SnO2 (P42/mnm) with Ce on 3.12% of the Sn sites (8.6×10²⁰ cm⁻³) (periodic array of neutral dopants, at the undoped r2SCAN lattice, no spin-orbit coupling) was studied in HSE06 on r²SCAN geometries (remark: not checked against measurements), where its mean energy of the Ce f level in the conduction band (above the valence band edge) equals 4.38 eV, its bottom of the Ce f level in the conduction band (above the valence band edge) equals 4.17 eV, its top of the Ce f level in the conduction band (above the valence band edge) equals 4.63 eV, its filling of the Ce f level in the conduction band equals 0.0 % and its share on Ce of the Ce f level in the conduction band equals 93 %.